Formula & Case & Theory & Remark & Result \\
\hline
platinum diffusion along the (11-21)[1-100] symmetric tilt grain boundary in hexagonal close-packed ruthenium & - & r2SCAN & this method missed its lab check & sum of migration energy along [1-100] and any defect formation energy 3.26 eV; sum of migration energy along [11-2-6] and any defect formation energy 3.26 eV; activation energy difference relative to bulk diffusion, along the easiest direction -1.77 eV; ΔQ + E_seg for the direction of lowest activation energy, with ΔQ = Qgb − Q_bulk -1.92 eV \\
Si diffusion along the Σ19 (116)[1-10] symmetric tilt grain boundary in bcc Mo & - & r2SCAN & this method missed its lab check & sum of migration energy along [1-10] and any defect formation energy 1.53 eV \\
Mn diffusion along the Σ13 (431)[-111] symmetric tilt grain boundary in fcc Cu & - & PBEsol & the same calculation in r2SCAN missed its lab check & sum of migration energy along [-111] and any defect formation energy 1.62 eV; sum of migration energy along [2-57] and any defect formation energy 1.62 eV \\
N migration along the Σ5 (210)[001] symmetric tilt grain boundary in fcc Ir & - & PBEsol & the same calculation in r2SCAN missed its lab check & sum of migration energy along [001] and any defect formation energy 0.60 eV; sum of migration energy along [1-20] and any defect formation energy 1.11 eV; activation energy difference relative to bulk diffusion, along the easiest direction -1.51 eV; ΔQ + E_seg for the direction of lowest activation energy, with ΔQ = Qgb − Q_bulk -2.92 eV \\
In diffusion along the Σ5 (210)[001] symmetric tilt grain boundary in fcc Rh & - & PBEsol & the same calculation in r2SCAN missed its lab check & sum of migration energy along [001] and any defect formation energy 2.45 eV; sum of migration energy along [1-20] and any defect formation energy 2.80 eV; activation energy difference relative to bulk diffusion, along the easiest direction -1.31 eV; ΔQ + E_seg for the direction of lowest activation energy, with ΔQ = Qgb − Q_bulk -2.15 eV \\
Al migration along the coincidence-lattice interface of Cu(111) with Si-terminated 3C-SiC(111) & 13:9 supercell match, relative rotation 13.9°, with the strain (-1.4% and -1.4%) applied to SiC & r2SCAN & this method missed its lab check; an idealized interface & sum of migration energy along [-101] and any defect formation energy 1.73 eV; sum of migration energy along [1-21] and any defect formation energy 1.73 eV; activation energy difference relative to bulk diffusion, along the easiest direction -0.15 eV; ΔQ + E_seg for the direction of lowest activation energy, with ΔQ = Qgb − Q_bulk -0.12 eV \\